rev-vdW-DF2//r²SCAN+rVV10 predicts that the reaction O-H* + Hf(NMe2)4 → O-Hf(NMe2)3* + HNMe2 (Hf(NMe2)4 = tetrakis(dimethylamido)hafnium) at a full inhibitor layer of dichlorodimethylsilane (bound by SiMe2Cl2 + H* → SiC2H6Cl* + HCl; 3.3 per nm²), less one molecule per cell, on a-HfO2 (6.7 OH/nm²) (supercell area of 1.19 nm²) (remark: not checked against measurements; one patch of a glass that a learned potential made) has an energy change of reaction from isolated reactants to adsorbed products of -0.91 eV and a reaction energy including product desorption, relative to the separated reactants of -0.89 eV.